DFT results

Sn3Ge8Si3 (space group P1), Pb substituting for Si (next to 4 Ge), 1 in 6 by r2SCAN meta-GGA → substitutional energy 0.47 eV